Computed values

- Pa-3 MgSe2(100) on Pn-3m Ag2O(100): r²SCAN+rVV10 work per unit area to separate the interface into two free surfaces 1.33 J/m^2, shortest interatomic distance across the interface 1.99 angstrom, interface dipole potential step ΔV 0.00982 eV
- fcc Au (111) on a chalcopyrite ZnSnSb2 (110) substrate: r²SCAN+rVV10 with HSE06 band edges (remark: this method failed a lab check: a barrier's change between two metals on one substrate) barrier height ΦBn 0.232 eV, barrier height ΦBp 0.130 eV
- Fm-3m TiN(100) on Ibam SiSe2(010): r²SCAN+rVV10 shortest interatomic distance across the interface 2.87 angstrom, interface dipole potential step ΔV -1.07 eV
- fcc Pd (110)/rhombohedral SrNiF6 (11-20): r²SCAN+rVV10 shortest interatomic distance across the interface 2.07 angstrom, interface dipole potential step ΔV -2.63 eV